Relaxed structures from a DFT study of the reaction Ti(N(CH3)2)2Cl2* → Ti(N(CH3)2)2Cl* + Cl* on Al-terminated γ-TiAl(110) precovered with 7.3 CH3 per nm²

They can include metastable forms and reference structures, such as a clean host or a free molecule. Learned potentials proposed many of the starting structures, and made any amorphous part.

A slab (Al48C10H30Ti36), relaxed in rev-vdW-DF2 with the first 48 atoms held:
124
Lattice="12.1905 0 0 -4.0635 11.2331 0 0 0 30" pbc="T T F"
Al 0 1.404 6
Al 4.064 1.404 6
Al 8.127 1.404 6
Al 0 4.212 6
Al 4.064 4.212 6
Al 8.127 4.212 6
Al 0 7.021 6
Al 4.064 7.021 6
Al 8.127 7.021 6
Al 0 9.829 6
Al 4.064 9.829 6
Al 8.127 9.829 6
Ti 2.032 0 7.404
Ti 6.095 0 7.404
Ti 10.159 0 7.404
Ti 2.032 2.808 7.404
Ti 6.095 2.808 7.404
Ti 10.159 2.808 7.404
Ti -2.032 5.617 7.404
Ti 2.032 5.617 7.404
Ti 6.095 5.617 7.404
Ti -2.032 8.425 7.404
Ti 2.032 8.425 7.404
Ti 6.095 8.425 7.404
Al 0 1.404 8.808
Al 4.064 1.404 8.808
Al 8.127 1.404 8.808
Al 0 4.212 8.808
Al 4.064 4.212 8.808
Al 8.127 4.212 8.808
Al 0 7.021 8.808
Al 4.064 7.021 8.808
Al 8.127 7.021 8.808
Al 0 9.829 8.808
Al 4.064 9.829 8.808
Al 8.127 9.829 8.808
Ti 2.032 0 10.212
Ti 6.095 0 10.212
Ti 10.159 0 10.212
Ti 2.032 2.808 10.212
Ti 6.095 2.808 10.212
Ti 10.159 2.808 10.212
Ti -2.032 5.617 10.212
Ti 2.032 5.617 10.212
Ti 6.095 5.617 10.212
Ti -2.032 8.425 10.212
Ti 2.032 8.425 10.212
Ti 6.095 8.425 10.212
Al -0.044 1.431 11.599
Al 8.156 1.394 11.578
Al -0.013 4.235 11.592
Al 8.155 4.225 11.581
Al 4.073 6.96 11.601
Al 8.141 7.039 11.559
Al 4.089 9.802 11.575
Al 8.101 9.834 11.582
Al 4.066 4.161 11.728
Al -0.005 7.074 11.684
Al -0.003 9.862 11.741
Al 4.054 1.382 11.838
Ti 6.196 5.593 12.949
Ti 6.11 8.385 12.932
Ti 10.157 0.005 12.976
Ti 1.871 2.787 13.047
Ti 10.088 2.826 12.991
Ti 10.123 5.703 12.977
Ti 2.141 8.369 12.995
Ti 2.218 11.217 13.029
Ti 1.759 0.013 13.093
Ti 6.277 2.79 13.071
Ti 1.997 5.573 13.089
Ti -2.153 8.528 13.068
Al 8.108 7.028 14.245
Al -0.214 4.228 14.27
Al 4.19 6.96 14.277
Al 4.218 9.759 14.288
Al 0.034 7.075 14.537
Al -0.448 1.442 14.734
Al 8.205 4.266 14.68
Al 8.331 1.345 14.773
Al 4.762 1.401 14.812
Al 7.827 9.805 14.753
H -1.367 9.068 14.876
C -2.096 9.952 14.91
H -1.443 10.877 14.932
H 2.392 3.168 15.026
C 1.766 4.113 14.987
H 2.481 5.003 15.022
Al 5.284 4.247 15.106
Al 1.551 9.857 15.22
H 1.372 4.133 16.023
H -2.426 9.892 15.964
C -0.304 6.901 16.518
C 3.915 1.341 16.64
C -0.107 1.7 16.699
C 8.373 4.555 16.671
H -1.042 6.102 16.697
C 7.498 9.407 16.699
C 8.316 1.188 16.77
H 3.253 2.196 16.842
H 3.352 0.422 16.855
H 6.415 9.275 16.855
H 0.901 1.381 17.01
H -0.239 2.75 17.011
H 9.402 4.299 16.975
C 4.807 4.627 16.996
H 8.199 5.608 16.951
H -0.714 7.822 16.962
H 7.991 8.471 17.019
H 8.559 0.159 17.085
H 0.622 6.654 17.063
H 7.329 1.441 17.192
H 9.055 1.858 17.235
H 3.723 4.735 17.162
C 1.519 9.666 17.186
H 11.35 1.109 17.27
H 7.687 3.935 17.266
H 5.289 5.57 17.3
H 4.74 1.391 17.371
H 7.841 10.206 17.375
H 1.973 8.706 17.478
H 0.51 9.707 17.622
H 2.112 10.479 17.633
H 5.167 3.832 17.669
